Computed values

With PBE, we obtain for Mg2La12InPb (space group P1, triclinic) a density of 6.234 g cm⁻³, an average nearest-neighbor distance of 3.418 Å, a unit-cell parameter a of 6.838 Å, a b of 7.514 Å, a c lattice constant of 11.17 Å and an average distance from In to its 12 nearest neighbors of 3.589 Å.
With SCAN, we obtain for a neutral Al-on-Cu antisite in TiCuAl4 (space group Cmmm) (24-atom cell, from the pure elements) (remark: doubtful: it includes the strain energy of another functional's geometry) a formation energy of 0.9 eV.
Calculations on a (111)-oriented antifluorite K2Se surface (space group Fm-3m, cubic) (17.2 Å film) with PET-OMat-S (machine-learned potential) yield a surface formation energy of 0.2 J/m2.
Calculations on substitutional arsenic on the sulfur site (next to 2 Mo and 1 W) in NbW2MoS8 (space group Pmm2, orthorhombic) (1 in 32) with r2SCAN (remark: doubtful: it includes the strain energy of another functional's geometry) yield an energy of substitution of 2.0 eV.